Calculated properties

Al$_{7}$BN$_{8}$ (space group Cm, #8), Li on the B site (LiB), ordered alloy; DD-RSH-CAM; distance from the Li atom to its nearest neighbour, N (charge +4) 1.96 Å; displacement of the Li atom from the lattice site (charge +4) 1.06 Å; distance from the Li atom to its nearest neighbour, N (charge +2) 1.84 Å; displacement of the Li atom from the lattice site (charge +2) 0.87 Å; distance from the Li atom to its nearest neighbour, N (charge 0) 1.95 Å; displacement of the Li atom from the lattice site (charge 0) 0.35 Å